DFT results

Crystal  Space group  System  Theory  Remark  ¹¹⁵In nuclear quadrupole coupling constant [MHz]  Site spin magnetisation (Voronoi-cell integration) [electrons]
monoclinic Ga1 In1 O4 Zn1  P2/m  W_In–V_In, Ga and Zn ordered in rows, charge -1, spin 1/2, on the In site with 6 O at a mean 2.19 Å and the In site with 6 O at a mean 2.19 Å, about C1 symmetry, nucleus: In with 6 O at 2.15 to 2.25 Å, 3.35 Å from the atom with the most spin  r²SCAN on HSE06 geometries  sensitive to the k-mesh  145  0.018
bixbyite In2O3  -  N_O–N_O, charge +2, spin 1, about C2 symmetry, nucleus: In with 4 O at 2.10 to 2.14 Å and 2 N at 2.25 Å, 2.25 Å from the atom with the most spin  PBEsol on HSE06 geometries  -  213  0.028